Simulation summary

At the r²SCAN level, BaCa2O5Rh (Immm) shows a vibrational Helmholtz free energy at 50 K of 55 meV atom⁻¹, a vibrational Helmholtz free energy at 100 K of 54 meV atom⁻¹, a vibrational Helmholtz free energy at 200 K of 43 meV atom⁻¹, a vibrational Helmholtz free energy at 298 K of 24 meV atom⁻¹, a vibrational Helmholtz free energy at 600 K of -73 meV atom⁻¹ and a vibrational Helmholtz free energy at 1000 K of -259 meV atom⁻¹.
According to r²SCAN+U, Ba2O6WY (C2/m) has a vibrational Helmholtz free energy at 50 K of 51 meV atom⁻¹, a vibrational Helmholtz free energy at 100 K of 49 meV atom⁻¹, a vibrational Helmholtz free energy at 200 K of 34 meV atom⁻¹, a vibrational Helmholtz free energy at 298 K of 11 meV atom⁻¹, a vibrational Helmholtz free energy at 600 K of -98 meV atom⁻¹ and a vibrational Helmholtz free energy at 1000 K of -300 meV atom⁻¹.
At the r²SCAN+U+rVV10 level, RbCrCl3 (C2/c) shows a vibrational Helmholtz free energy at 50 K of 26 meV atom⁻¹, a vibrational Helmholtz free energy at 100 K of 20 meV atom⁻¹, a vibrational Helmholtz free energy at 200 K of -5 meV atom⁻¹, a vibrational Helmholtz free energy at 298 K of -40 meV atom⁻¹, a vibrational Helmholtz free energy at 600 K of -193 meV atom⁻¹ and a vibrational Helmholtz free energy at 1000 K of -454 meV atom⁻¹.
According to r²SCAN, CrVO4-type O4PTl has a vibrational Helmholtz free energy at 50 K of 82 meV atom⁻¹, a vibrational Helmholtz free energy at 100 K of 80 meV atom⁻¹, a vibrational Helmholtz free energy at 200 K of 69 meV atom⁻¹, a vibrational Helmholtz free energy at 298 K of 52 meV atom⁻¹, a vibrational Helmholtz free energy at 600 K of -34 meV atom⁻¹ and a vibrational Helmholtz free energy at 1000 K of -201 meV atom⁻¹.
According to r²SCAN, Na5GeP3 (P21/c) has a vibrational Helmholtz free energy at 50 K of 33 meV atom⁻¹, a vibrational Helmholtz free energy at 100 K of 29 meV atom⁻¹, a vibrational Helmholtz free energy at 200 K of 11 meV atom⁻¹, a vibrational Helmholtz free energy at 298 K of -17 meV atom⁻¹, a vibrational Helmholtz free energy at 600 K of -147 meV atom⁻¹ and a vibrational Helmholtz free energy at 1000 K of -379 meV atom⁻¹.
At the r²SCAN level, ThPb3 (Pm-3m) shows a vibrational Helmholtz free energy at 50 K of 9 meV atom⁻¹, a vibrational Helmholtz free energy at 100 K of -3 meV atom⁻¹, a vibrational Helmholtz free energy at 200 K of -43 meV atom⁻¹, a vibrational Helmholtz free energy at 298 K of -95 meV atom⁻¹, a vibrational Helmholtz free energy at 600 K of -301 meV atom⁻¹ and a vibrational Helmholtz free energy at 1000 K of -634 meV atom⁻¹.
According to r²SCAN+rVV10, AuSb2Xe2F12 (P-1) has a vibrational Helmholtz free energy at 50 K of 48 meV atom⁻¹, a vibrational Helmholtz free energy at 100 K of 43 meV atom⁻¹, a vibrational Helmholtz free energy at 200 K of 24 meV atom⁻¹, a vibrational Helmholtz free energy at 298 K of -5 meV atom⁻¹, a vibrational Helmholtz free energy at 600 K of -130 meV atom⁻¹ and a vibrational Helmholtz free energy at 1000 K of -353 meV atom⁻¹.
According to r²SCAN, BO9Pr3W (P6_3) has a vibrational Helmholtz free energy at 50 K of 74 meV atom⁻¹, a vibrational Helmholtz free energy at 100 K of 72 meV atom⁻¹, a vibrational Helmholtz free energy at 200 K of 62 meV atom⁻¹, a vibrational Helmholtz free energy at 298 K of 46 meV atom⁻¹, a vibrational Helmholtz free energy at 600 K of -41 meV atom⁻¹ and a vibrational Helmholtz free energy at 1000 K of -210 meV atom⁻¹.
According to r²SCAN+U, HfMnO3 (R-3) has a vibrational Helmholtz free energy at 50 K of 60 meV atom⁻¹, a vibrational Helmholtz free energy at 100 K of 58 meV atom⁻¹, a vibrational Helmholtz free energy at 200 K of 48 meV atom⁻¹, a vibrational Helmholtz free energy at 298 K of 30 meV atom⁻¹, a vibrational Helmholtz free energy at 600 K of -62 meV atom⁻¹ and a vibrational Helmholtz free energy at 1000 K of -241 meV atom⁻¹.
According to r²SCAN, LiRbS (P4/nmm) has a vibrational Helmholtz free energy at 50 K of 35 meV atom⁻¹, a vibrational Helmholtz free energy at 100 K of 30 meV atom⁻¹, a vibrational Helmholtz free energy at 200 K of 12 meV atom⁻¹, a vibrational Helmholtz free energy at 298 K of -18 meV atom⁻¹, a vibrational Helmholtz free energy at 600 K of -149 meV atom⁻¹ and a vibrational Helmholtz free energy at 1000 K of -383 meV atom⁻¹.
At the r²SCAN level, H2HfTe (R3m) shows a vibrational Helmholtz free energy at 50 K of 100 meV atom⁻¹, a vibrational Helmholtz free energy at 100 K of 98 meV atom⁻¹, a vibrational Helmholtz free energy at 200 K of 86 meV atom⁻¹, a vibrational Helmholtz free energy at 298 K of 68 meV atom⁻¹, a vibrational Helmholtz free energy at 600 K of -17 meV atom⁻¹ and a vibrational Helmholtz free energy at 1000 K of -178 meV atom⁻¹.
According to r²SCAN+U, quadruple perovskite TmCu3Fe4O12 (Im-3) has a vibrational Helmholtz free energy at 50 K of 67 meV atom⁻¹, a vibrational Helmholtz free energy at 100 K of 65 meV atom⁻¹, a vibrational Helmholtz free energy at 200 K of 57 meV atom⁻¹, a vibrational Helmholtz free energy at 298 K of 41 meV atom⁻¹, a vibrational Helmholtz free energy at 600 K of -43 meV atom⁻¹ and a vibrational Helmholtz free energy at 1000 K of -211 meV atom⁻¹.
According to r²SCAN, AgAuP3 (C2/m) has a vibrational Helmholtz free energy at 50 K of 41 meV atom⁻¹, a vibrational Helmholtz free energy at 100 K of 36 meV atom⁻¹, a vibrational Helmholtz free energy at 200 K of 16 meV atom⁻¹, a vibrational Helmholtz free energy at 298 K of -13 meV atom⁻¹, a vibrational Helmholtz free energy at 600 K of -142 meV atom⁻¹ and a vibrational Helmholtz free energy at 1000 K of -372 meV atom⁻¹.
At the r²SCAN level, YScO2(O2) (Cm) shows a vibrational Helmholtz free energy at 50 K of 68 meV atom⁻¹, a vibrational Helmholtz free energy at 100 K of 68 meV atom⁻¹, a vibrational Helmholtz free energy at 200 K of 61 meV atom⁻¹, a vibrational Helmholtz free energy at 298 K of 47 meV atom⁻¹, a vibrational Helmholtz free energy at 600 K of -32 meV atom⁻¹ and a vibrational Helmholtz free energy at 1000 K of -192 meV atom⁻¹.
At the r²SCAN level, AgF6Te (Fm-3m) shows a vibrational Helmholtz free energy at 50 K of 35 meV atom⁻¹, a vibrational Helmholtz free energy at 100 K of 29 meV atom⁻¹, a vibrational Helmholtz free energy at 200 K of 8 meV atom⁻¹, a vibrational Helmholtz free energy at 298 K of -24 meV atom⁻¹, a vibrational Helmholtz free energy at 600 K of -164 meV atom⁻¹ and a vibrational Helmholtz free energy at 1000 K of -407 meV atom⁻¹.
According to r²SCAN+rVV10, ordered Rb0.5K0.5HgAs (P-3m1) has a vibrational Helmholtz free energy at 50 K of 16 meV atom⁻¹, a vibrational Helmholtz free energy at 100 K of 7 meV atom⁻¹, a vibrational Helmholtz free energy at 200 K of -25 meV atom⁻¹, a vibrational Helmholtz free energy at 298 K of -70 meV atom⁻¹, a vibrational Helmholtz free energy at 600 K of -250 meV atom⁻¹ and a vibrational Helmholtz free energy at 1000 K of -549 meV atom⁻¹.
According to r²SCAN+rVV10, As4Cd2Sn (Pnma) has a vibrational Helmholtz free energy at 50 K of 25 meV atom⁻¹, a vibrational Helmholtz free energy at 100 K of 19 meV atom⁻¹, a vibrational Helmholtz free energy at 200 K of -6 meV atom⁻¹, a vibrational Helmholtz free energy at 298 K of -43 meV atom⁻¹, a vibrational Helmholtz free energy at 600 K of -197 meV atom⁻¹ and a vibrational Helmholtz free energy at 1000 K of -461 meV atom⁻¹.
According to r²SCAN, ordered BeTe0.6Se0.4 (I-4m2) has a vibrational Helmholtz free energy at 50 K of 54 meV atom⁻¹, a vibrational Helmholtz free energy at 100 K of 52 meV atom⁻¹, a vibrational Helmholtz free energy at 200 K of 38 meV atom⁻¹, a vibrational Helmholtz free energy at 298 K of 17 meV atom⁻¹, a vibrational Helmholtz free energy at 600 K of -87 meV atom⁻¹ and a vibrational Helmholtz free energy at 1000 K of -282 meV atom⁻¹.
According to r²SCAN, Li8GeO6 (P63cm) has a vibrational Helmholtz free energy at 50 K of 80 meV atom⁻¹, a vibrational Helmholtz free energy at 100 K of 79 meV atom⁻¹, a vibrational Helmholtz free energy at 200 K of 74 meV atom⁻¹, a vibrational Helmholtz free energy at 298 K of 63 meV atom⁻¹, a vibrational Helmholtz free energy at 600 K of -4 meV atom⁻¹ and a vibrational Helmholtz free energy at 1000 K of -147 meV atom⁻¹.
According to r²SCAN, HoScS3 (Pnma) has a vibrational Helmholtz free energy at 50 K of 38 meV atom⁻¹, a vibrational Helmholtz free energy at 100 K of 34 meV atom⁻¹, a vibrational Helmholtz free energy at 200 K of 18 meV atom⁻¹, a vibrational Helmholtz free energy at 298 K of -8 meV atom⁻¹, a vibrational Helmholtz free energy at 600 K of -131 meV atom⁻¹ and a vibrational Helmholtz free energy at 1000 K of -352 meV atom⁻¹.
According to r²SCAN, Gd7LuO12 (I2_12_12_1) has a vibrational Helmholtz free energy at 50 K of 54 meV atom⁻¹, a vibrational Helmholtz free energy at 100 K of 52 meV atom⁻¹, a vibrational Helmholtz free energy at 200 K of 40 meV atom⁻¹, a vibrational Helmholtz free energy at 298 K of 20 meV atom⁻¹, a vibrational Helmholtz free energy at 600 K of -79 meV atom⁻¹ and a vibrational Helmholtz free energy at 1000 K of -269 meV atom⁻¹.
According to r²SCAN, tetragonal CuO2Sr has a vibrational Helmholtz free energy at 50 K of 49 meV atom⁻¹, a vibrational Helmholtz free energy at 100 K of 47 meV atom⁻¹, a vibrational Helmholtz free energy at 200 K of 36 meV atom⁻¹, a vibrational Helmholtz free energy at 298 K of 16 meV atom⁻¹, a vibrational Helmholtz free energy at 600 K of -86 meV atom⁻¹ and a vibrational Helmholtz free energy at 1000 K of -279 meV atom⁻¹.
According to r²SCAN+rVV10, Au2F8Pt (P-1) has a vibrational Helmholtz free energy at 50 K of 51 meV atom⁻¹, a vibrational Helmholtz free energy at 100 K of 48 meV atom⁻¹, a vibrational Helmholtz free energy at 200 K of 32 meV atom⁻¹, a vibrational Helmholtz free energy at 298 K of 9 meV atom⁻¹, a vibrational Helmholtz free energy at 600 K of -103 meV atom⁻¹ and a vibrational Helmholtz free energy at 1000 K of -308 meV atom⁻¹.
According to r²SCAN, KNaGdTaO5 (P4/nmm) has a vibrational Helmholtz free energy at 50 K of 57 meV atom⁻¹, a vibrational Helmholtz free energy at 100 K of 54 meV atom⁻¹, a vibrational Helmholtz free energy at 200 K of 41 meV atom⁻¹, a vibrational Helmholtz free energy at 298 K of 20 meV atom⁻¹, a vibrational Helmholtz free energy at 600 K of -82 meV atom⁻¹ and a vibrational Helmholtz free energy at 1000 K of -275 meV atom⁻¹.
According to r²SCAN, Ba5Al5Pb (P-6m2) has a vibrational Helmholtz free energy at 50 K of 22 meV atom⁻¹, a vibrational Helmholtz free energy at 100 K of 15 meV atom⁻¹, a vibrational Helmholtz free energy at 200 K of -13 meV atom⁻¹, a vibrational Helmholtz free energy at 298 K of -52 meV atom⁻¹, a vibrational Helmholtz free energy at 600 K of -215 meV atom⁻¹ and a vibrational Helmholtz free energy at 1000 K of -492 meV atom⁻¹.
At the r²SCAN+U level, MnO8Sb2Sn (Cmmm) shows a vibrational Helmholtz free energy at 50 K of 70 meV atom⁻¹, a vibrational Helmholtz free energy at 100 K of 69 meV atom⁻¹, a vibrational Helmholtz free energy at 200 K of 61 meV atom⁻¹, a vibrational Helmholtz free energy at 298 K of 46 meV atom⁻¹, a vibrational Helmholtz free energy at 600 K of -35 meV atom⁻¹ and a vibrational Helmholtz free energy at 1000 K of -197 meV atom⁻¹.
At the r²SCAN level, GeMgP2 (I-42d) shows a vibrational Helmholtz free energy at 50 K of 47 meV atom⁻¹, a vibrational Helmholtz free energy at 100 K of 45 meV atom⁻¹, a vibrational Helmholtz free energy at 200 K of 32 meV atom⁻¹, a vibrational Helmholtz free energy at 298 K of 11 meV atom⁻¹, a vibrational Helmholtz free energy at 600 K of -96 meV atom⁻¹ and a vibrational Helmholtz free energy at 1000 K of -294 meV atom⁻¹.
At the r²SCAN level, BaTi2O5 (C2) shows a vibrational Helmholtz free energy at 50 K of 66 meV atom⁻¹, a vibrational Helmholtz free energy at 100 K of 64 meV atom⁻¹, a vibrational Helmholtz free energy at 200 K of 55 meV atom⁻¹, a vibrational Helmholtz free energy at 298 K of 38 meV atom⁻¹, a vibrational Helmholtz free energy at 600 K of -50 meV atom⁻¹ and a vibrational Helmholtz free energy at 1000 K of -222 meV atom⁻¹.
At the r²SCAN level, HfN4Y3 (Cmmm) shows a vibrational Helmholtz free energy at 50 K of 58 meV atom⁻¹, a vibrational Helmholtz free energy at 100 K of 56 meV atom⁻¹, a vibrational Helmholtz free energy at 200 K of 47 meV atom⁻¹, a vibrational Helmholtz free energy at 298 K of 29 meV atom⁻¹, a vibrational Helmholtz free energy at 600 K of -62 meV atom⁻¹ and a vibrational Helmholtz free energy at 1000 K of -240 meV atom⁻¹.
According to r²SCAN+rVV10, Cd4BeTe5 (I-4) has a vibrational Helmholtz free energy at 50 K of 23 meV atom⁻¹, a vibrational Helmholtz free energy at 100 K of 16 meV atom⁻¹, a vibrational Helmholtz free energy at 200 K of -13 meV atom⁻¹, a vibrational Helmholtz free energy at 298 K of -52 meV atom⁻¹, a vibrational Helmholtz free energy at 600 K of -217 meV atom⁻¹ and a vibrational Helmholtz free energy at 1000 K of -495 meV atom⁻¹.
According to r²SCAN+rVV10, In2Mg2Te5 (P-3m1) has a vibrational Helmholtz free energy at 50 K of 20 meV atom⁻¹, a vibrational Helmholtz free energy at 100 K of 13 meV atom⁻¹, a vibrational Helmholtz free energy at 200 K of -16 meV atom⁻¹, a vibrational Helmholtz free energy at 298 K of -56 meV atom⁻¹, a vibrational Helmholtz free energy at 600 K of -223 meV atom⁻¹ and a vibrational Helmholtz free energy at 1000 K of -504 meV atom⁻¹.
At the r²SCAN level, Be3O4Zn (I-42m) shows a vibrational Helmholtz free energy at 50 K of 99 meV atom⁻¹, a vibrational Helmholtz free energy at 100 K of 98 meV atom⁻¹, a vibrational Helmholtz free energy at 200 K of 95 meV atom⁻¹, a vibrational Helmholtz free energy at 298 K of 87 meV atom⁻¹, a vibrational Helmholtz free energy at 600 K of 33 meV atom⁻¹ and a vibrational Helmholtz free energy at 1000 K of -90 meV atom⁻¹.